[vdW-DF2] SiMe3Cl adsorbed on Ir(111), with a quarter layer of O in fcc hollows (2×2), coverage 0.98 per nm², reacted: split into SiC3H9 (on O) and Cl (on Ir), 1 Si-Cl bond opened (remark: not checked against measurements; other products may be lower): energy change on reactive adsorption of the gas-phase molecule (negative if exothermic) = -1.05 eV
[r²SCAN+rVV10] F2 on clean monoclinic HfO2(-111), coverage 0.76 per nm², reacted: split into 2 × F (on Hf), 1 F-F bond opened (remark: not checked against measurements): energy change on reactive adsorption of the gas-phase molecule (negative if exothermic) = -4.01 eV
[vdW-DF2] Br2 on NH-terminated TiN(111), with 1 ML NH in the next-layer N sites, coverage 1.08 per nm², reacted: split into Br (on Ti) and Br (unbound), 1 Br-Br bond opened (remark: not checked against measurements; an idealized termination): energy change on reactive adsorption of the gas-phase molecule (negative if exothermic) = -2.75 eV
[rev-vdW-DF2//r²SCAN+rVV10] Si(100)-(2×1) with one Cl on each dimer atom and adsorbed SiH3, coverage 0.85 per nm², reacted: SiH3Cl (with Cl from the surface, unbound) (remark: not checked against measurements; other products may be lower): energy change on reactive adsorption of the gas-phase molecule (negative if exothermic) = -0.77 eV
[HSE06-D3//r²SCAN+rVV10] GaMe3 adsorbed on bare β-Si3N4(0001), coverage 0.67 per nm², reacted: split into Ga (on N) and 3 × CH3 (on Si), 3 Ga-C bonds opened (remark: not checked against measurements; the surface is metastable, as it has a lower form): energy change on reactive adsorption of the gas-phase molecule (negative if exothermic) = -7.47 eV
[r²SCAN+rVV10] AlMe2(OiPr) adsorbed on Si0.5Ge0.5(100), with OH on each dimer's Si and H on its Ge, on alternate sides of the row, coverage 0.82 per nm², reacted: AlC5H14O2 (with OH from the surface, on Si) (remark: not checked against measurements; one random arrangement of the alloy; counts from the monomer, though the vapour can be largely dimers; other products may be lower): energy change on reactive adsorption of the gas-phase molecule (negative if exothermic) = -1.58 eV
[r²SCAN+rVV10] GaCl3 adsorbed on the bare (110) facet of Mo, coverage 0.89 per nm², reacted: split into Ga (on Mo) and 3 × Cl (on Mo), 3 Ga-Cl bonds opened (remark: this method missed its lab check; counts from the monomer, though the vapour can be largely dimers): energy change on reactive adsorption of the gas-phase molecule (negative if exothermic) = -5.88 eV
[r²SCAN+rVV10] Sn(NMe2)4 adsorbed on α-cristobalite SiO2(101) with 4.9 Si-CH3 per nm², coverage 0.61 per nm², reacted: split into SnC7H21N3 (with CH3 from the surface, unbound) and C2H6N (on Si), 1 Sn-N bond opened (remark: not checked against measurements; other products may be lower): energy change on reactive adsorption of the gas-phase molecule (negative if exothermic) = -1.36 eV